With GGA-PBEsol, we obtain for the point defect Ir_Zn in indium gallium zinc oxide in R3m, rhombohedral (ordered model, charge +3) (remark: its small supercell probably lowers the symmetry) an on-site force constant of Ir along the softest direction of 35.1 eV/Å², an Ir self-force constant in the principal direction of intermediate stiffness of 47.6 eV/Å² and an on-site force constant of Ir along the stiffest direction of 47.7 eV/Å².